NiCu₅Zn (Cm) by r2SCAN => DOS(EF) 0.37 per eV per atom
Ba₂Pd₆AuBi (R3̄) by r2SCAN => DOS(EF) 0.26 per eV per atom
Hg₄Te₃Se (Pmn2₁) by r2SCAN+rVV10 => DOS(EF) 0.005 per eV per atom
Sc₄CoAs (Pnma) by r2SCAN => DOS(EF) 0.45 per eV per atom
CoNi2 (C2/m) by r2SCAN => DOS(EF) 0.96 per eV per atom
BaPd₂GaSb (P4/nmm) by r2SCAN => DOS(EF) 0.56 per eV per atom
BiTiS₂ (R3̄m) by r2SCAN => DOS(EF) 0.55 per eV per atom
AgCu₂AsTe₄ (I4̄2m) by r2SCAN+rVV10 => DOS(EF) 0.15 per eV per atom
Hf3RhIr2Al3 (P-62m) by r2SCAN => DOS(EF) 0.45 per eV per atom
Cr₂Mn₅N₂ (C2/m) by r2SCAN => DOS(EF) 0.54 per eV per atom
HfMoMn (Imma) by r2SCAN => DOS(EF) 0.61 per eV per atom
YIn₂Sn (P4/mmm) by r2SCAN => DOS(EF) 0.42 per eV per atom
Y₂S (P4/nmm) by r2SCAN+rVV10 => DOS(EF) 0.34 per eV per atom
TiFe22B6 (Fm-3m) by r2SCAN => DOS(EF) 0.49 per eV per atom
YbAuAl (Pnma) by r2SCAN => DOS(EF) 0.76 per eV per atom
Sr2Pd4ZnAs3 (P-4m2) by r2SCAN => DOS(EF) 0.47 per eV per atom
CsEuZnTe3 (Cmcm) by r2SCAN+rVV10 => DOS(EF) 0.52 per eV per atom
MgCu2Au (Pmmn) by r2SCAN => DOS(EF) 0.28 per eV per atom
Ti₄AlC₂P (P6̄m2) by r2SCAN => DOS(EF) 0.51 per eV per atom
Y₄GeTe₂S (P2/m) by r2SCAN+rVV10 => DOS(EF) 0.35 per eV per atom
CsAg₂MnCl₆ (P1̄) by r2SCAN+U+rVV10 => DOS(EF) 0.39 per eV per atom
Ca₂GaSi₂ (C2/m) by r2SCAN => DOS(EF) 0.39 per eV per atom
Ca2Ag4Ga3Al (P-4m2) by r2SCAN => DOS(EF) 0.46 per eV per atom
CaTi₂Ir₂ (I4/mmm) by r2SCAN => DOS(EF) 0.80 per eV per atom